Relaxed structures from a DFT study of the reaction AlH(CH3)2* → Al(CH3)2* + H* on Al-terminated Al3Ta(110) precovered with 8.6 Cl per nm²

They can include metastable forms and reference structures, such as a clean host or a free molecule. Learned potentials proposed many of the starting structures, and made any amorphous part.

A slab (Al66Cl12Ta18), relaxed in rev-vdW-DF2 with the first 48 atoms held:
96
Lattice="10.8783 0 0 -2.7196 12.8247 0 0 0 27.5" pbc="T T F"
Al 1.36 2.138 6
Al 4.079 2.138 6
Al 6.799 2.138 6
Al 9.518 2.138 6
Al -1.36 6.412 6
Al 1.36 6.412 6
Al 4.079 6.412 6
Al 6.799 6.412 6
Al -1.36 10.687 6
Al 1.36 10.687 6
Al 4.079 10.687 6
Al 6.799 10.687 6
Al 0 0 7.36
Ta 2.72 0 7.36
Al 5.439 0 7.36
Ta 8.159 0 7.36
Ta 0 4.275 7.36
Al 2.72 4.275 7.36
Ta 5.439 4.275 7.36
Al 8.159 4.275 7.36
Al 0 8.55 7.36
Ta 2.72 8.55 7.36
Al 5.439 8.55 7.36
Ta 8.159 8.55 7.36
Al 1.36 2.138 8.72
Al 4.079 2.138 8.72
Al 6.799 2.138 8.72
Al 9.518 2.138 8.72
Al -1.36 6.412 8.72
Al 1.36 6.412 8.72
Al 4.079 6.412 8.72
Al 6.799 6.412 8.72
Al -1.36 10.687 8.72
Al 1.36 10.687 8.72
Al 4.079 10.687 8.72
Al 6.799 10.687 8.72
Ta 0 0 10.079
Al 2.72 0 10.079
Ta 5.439 0 10.079
Al 8.159 0 10.079
Al 0 4.275 10.079
Ta 2.72 4.275 10.079
Al 5.439 4.275 10.079
Ta 8.159 4.275 10.079
Ta 0 8.55 10.079
Al 2.72 8.55 10.079
Ta 5.439 8.55 10.079
Al 8.159 8.55 10.079
Al 4.051 2.142 11.405
Al 6.795 2.138 11.394
Al 1.359 6.42 11.418
Al 4.088 6.384 11.387
Al 9.507 6.449 11.392
Al -1.339 10.678 11.42
Al 6.8 10.691 11.416
Al 1.346 2.197 11.57
Al 9.528 2.193 11.558
Al 6.787 6.407 11.622
Al 1.368 10.628 11.579
Al 4.074 10.646 11.566
Ta 5.394 4.19 12.707
Ta -0.018 4.413 12.695
Ta 2.757 8.417 12.71
Ta 2.709 0.009 12.813
Al 5.431 0.04 12.836
Ta 8.157 0.022 12.804
Ta 8.175 8.601 12.836
Al 10.873 0.009 12.853
Al 8.134 4.246 12.881
Al 2.7 4.321 12.935
Al 5.448 8.592 12.888
Al 0.032 8.51 12.953
Al 4.055 2.202 14.078
Al 6.809 2.235 14.1
Al 9.453 6.344 14.052
Al 4.239 6.452 14.062
Al -1.341 10.656 14.098
Al 6.773 10.682 14.102
Al 1.392 6.41 14.215
Al 1.586 1.18 14.912
Al 9.273 1.184 14.913
Cl -0.031 3.033 14.892
Cl 2.734 9.844 14.89
Al 1.124 11.694 14.91
Al 4.268 11.735 14.894
Al 7.504 7.78 15.427
Cl 5.414 6.824 16.035
Cl 8.69 5.821 16.129
Cl 3.009 2.402 16.246
Cl 7.822 2.28 16.32
Cl -0.275 10.512 16.257
Cl 5.667 10.692 16.304
Cl 1.683 6.269 16.368
Cl 0.01 0.359 16.471
Cl 2.668 12.545 16.462
Cl 7.95 8.782 17.282
